First-principles data

crystal & system & method & remark & result \\
\hline
amorphous SiO$_2$ surface with Si-CH$_3$ species at an areal density of 4.1 nm⁻² & O atom (in OH; bonded to H, and to Si of the surface) of reacted OH (bonded to the surface, from which CH3 came loose), coverage 0.69 per nm² & r²SCAN on r²SCAN+rVV10 geometries & one small patch, and a learned potential made the glass; other products may be lower & ground-state Bader charge of O -1.46 e; atoms-in-molecules (AIM) charge on O with the core vacancy present and its charge counted -0.90 e; gain in QTAIM electron population of the adsorbate due to the core hole (exaggerates the charge transfer) 0.22 \\
bare α-Al2O3(0001) & surface O atom (bonded to 3 Al, and to W of the adsorbate; 0.1 Å below the adsorbate-free surface's top heavy atom) beside intact adsorbed W(NtBu)2(NMe2)2, coverage 0.73 per nm² & r²SCAN on r²SCAN+rVV10 geometries & - & ground-state Bader charge of O -1.63 e; atoms-in-molecules (AIM) charge on O with the core vacancy present and its charge counted -0.94 e \\
monoclinic hafnium(IV) oxide & pair made of N at an interstitial site and N at an interstitial site, charge +2, on the O site with 3 Hf at 2.04 to 2.14 Å, atom: O with 1 N at 1.31 Å and 3 Hf at 2.12 to 2.72 Å, 1.3 Å from the defect & r²SCAN & - & ground-state Bader charge of O -0.77 e; Bader charge difference Δq of O (defective minus pristine crystal) 0.52 e \\